Simulation summary

r2SCAN+rVV10 predicts that CuAuTe (C2/m) has a worst-axis resistivity scaling figure of merit ρ$_0$ × λ of 77.2 ×10⁻¹⁶ Ω m².
r2SCAN gives ordered Ba$_{0.5}$Ca$_{0.5}$Pt (P-6m2, #187) a worst-axis resistivity scaling figure of merit ρ$_0$ × λ of 56.6 ×10⁻¹⁶ Ω m².